Simulation summary

Q: What does ωB97M-V//ωB97X-D3(BJ) give for dissociative electron ionisation of an isolated W(C₆H₆)(CO)₂ molecule into W(CO)₂⁺, neutral C₆H₆ and 2 outgoing electrons (remark: not checked against measurements; a ground state's spin is unsure)?
A: The thermodynamic threshold energy at 0 K is 10.64 eV.

Q: What does B2GP-PLYP-D3(BJ)//ωB97X-D3(BJ) give for the gas-phase ion-pair formation e⁻ + SiMe3(OtBu) → SiMe3⁺ + OtBu⁻ + e⁻ (remark: not checked against measurements)?
A: The thermodynamic threshold energy at 0 K is 9.42 eV.

Q: What does PBE0-D3(BJ)//ωB97X-D3(BJ) give for the gas-phase dissociative electron attachment e⁻ + Hacnac → acnac + H⁻ (parent molecule: 4-methylamino-3-penten-2-one, acnac: the neutral radical of the 4-methylamino-3-penten-2-onato ligand) (remark: not checked against measurements)?
A: The thermodynamic threshold energy at 0 K is 3.42 eV.

Task: estimate the B2GP-PLYP-D3(BJ)//ωB97X-D3(BJ) result for the dissociation of an isolated PbBr₃ molecule into PbBr₂ and Br⁻ upon capture of a free electron (remark: not checked against measurements).
Answer: thermodynamic threshold energy at 0 K -2.41 eV